Simulation summary

scheelite-type CaMoO4 in I41/a, +2% biaxial strain in the (110) plane
functional: GGA-PBEsol
lowest q = 0 optical phonon frequency ν_opt (minus sign if imaginary): 100.6 cm^-1
orientationally averaged electronic relative permittivity εr,∞: 4.000
directionally averaged long-wavelength refractive index: 2.000
experimental value: unstrained CaMoO4 (powellite, I41/a): refractive index = 1.97 (at 589 nm, anisotropic crystal)

Ba4SSe3 in P4/mmm
functional: GGA-PBEsol
lowest q = 0 optical phonon frequency ν_opt (minus sign if imaginary): 38.65 cm^-1
orientationally averaged electronic relative permittivity εr,∞: 5.371
directionally averaged long-wavelength refractive index: 2.317